DFT results

[r²SCAN+rVV10 with HSE06 band edges] BaS3(100)/TaON(11-1) interface: band offset VBM(BaS3) − VBM(TaON) = 1.01 eV, band offset CBM(BaS3) − CBM(TaON) = 0.387 eV
[r²SCAN+rVV10 with HSE06 band edges] BaO2(001)/SrTiN2(001) interface: band offset VBM(BaO2) − VBM(SrTiN2) = -1.81 eV, band offset CBM(BaO2) − CBM(SrTiN2) = 0.133 eV
[r²SCAN+rVV10 with HSE06 band edges] R-3 ZnPdF6(01-12) on P63/mmc WS2(0001): band offset VBM(ZnPdF6) − VBM(WS2) = -3.22 eV, band offset CBM(ZnPdF6) − CBM(WS2) = -0.819 eV
[r²SCAN+rVV10 with HSE06 band edges] P-3m1 Ge2As2Te5(0001) on Pnma BaCu2Se2(101): band offset VBM(Ge2As2Te5) − VBM(BaCu2Se2) = -0.0761 eV, band offset CBM(Ge2As2Te5) − CBM(BaCu2Se2) = -1.31 eV
[r²SCAN+rVV10 with HSE06 band edges] ZnSe(110)/La2O2Te(101) interface: band offset VBM(ZnSe) − VBM(La2O2Te) = -2.32 eV, band offset CBM(ZnSe) − CBM(La2O2Te) = -2.60 eV
[r²SCAN+rVV10 with HSE06 band edges] AlInN2(100) [wurtzite (11-20)]/Pr2O2S(01-11) interface (remark: 4f levels left out): band offset VBM(AlInN2) − VBM(Pr2O2S) = 0.295 eV, band offset CBM(AlInN2) − CBM(Pr2O2S) = -1.07 eV
[r²SCAN+rVV10 with HSE06 band edges] Fm-3m MgSe(100) on Cmc21 Rb2S3(110): band offset VBM(MgSe) − VBM(Rb2S3) = -0.104 eV, band offset CBM(MgSe) − CBM(Rb2S3) = 0.0374 eV
[r²SCAN+rVV10 with HSE06 band edges] P4/nmm ThOSe(001) on P63/mmc WSe2(0001), fit 2: band offset VBM(ThOSe) − VBM(WSe2) = -1.17 eV, band offset CBM(ThOSe) − CBM(WSe2) = -1.28 eV